r2SCAN+rVV10 run on Mo₃Re₂S₇Te₃ [Cm], neutral S on the Mo site (SMo) (next to 6 S), supercell of 30 atoms finished: computed HOMO-LUMO gap = 0.000 eV
r2SCAN+D3(BJ)-ATM run on SrRuSb₂ (strontium ruthenium antimonide) [P4/nmm], (100) facet, thickness t = 4.4 Å finished: CBM depth below vacuum = 4.0 eV
HSE06 hybrid DFT run on Y₃NiGa₃Si₂ (yttrium nickel gallium silicide) [P31m], neutral vacancy on the Si sublattice (VSi), 27-atom cell, chemical potentials of the pure elements (remark: doubtful: it includes the strain energy of another functional's geometry) finished: defect formation enthalpy ΔH_f = 1.2 eV
r2SCAN-L run on intermetallic Y₆PdBi₂ [P31m], neutral Bi self-interstitial (Biᵢ), supercell of 27 atoms (remark: doubtful: a label or description may not fit the structure that was computed) finished: electronic density of states near the Fermi level (within about 0.4 eV) = 1.077 states/eV per atom
HSE06+D3 run on ZrSn2Se6 [P-31m] finished: computed bandgap = 0.9 eV
PBEsol+D3(BJ) run on BaSi₂ (barium silicide) [R-3m] finished: electronic density of states near the Fermi level (within about 0.4 eV) = 0.360 states/eV per atom
HSE06 hybrid DFT run on CsRbHCl [R3m], (11-20) surface, 6.8 Å film finished: valence band maximum below the vacuum level = 4.2 eV
rMGGAC run on intermetallic BaCaMg [I4mm], neutral vacancy on the Ba sublattice (VBa), supercell of 27 atoms finished: electronic density of states near the Fermi level (within about 0.4 eV) = 0.986 states/eV per atom
GGA-PBEsol run on intermetallic TiV₂ [P6₃/mmc] finished: electronic density of states near the Fermi level (within about 0.4 eV) = 1.792 states/eV per atom, isotropic shear modulus μ (Hill approximation) = 8.56 GPa, modulus of elasticity (Hill average) = 25.23 GPa, elastic constant C11 = 178.7 GPa, elastic constant C12 = 161.9 GPa, elastic constant C13 = 142.0 GPa
r2SCAN+D3(BJ) run on UB₂O₆ [C2/c], atomically thin sheet, 2 ML finished: CBM depth below vacuum = 5.4 eV
BEEF-vdW run on intermetallic Fe₄RhNi₃ [Pmma], neutral vacancy on the Ni sublattice (VNi) (site 2 of 3), 32-atom cell, chemical potentials of the pure elements (remark: doubtful: it includes the strain energy of another functional's geometry) finished: defect formation enthalpy ΔH_f = 2.0 eV
r2SCAN meta-GGA run on Th₂NAsO [P2/m] finished: mean atomic volume = 20 A^3/atom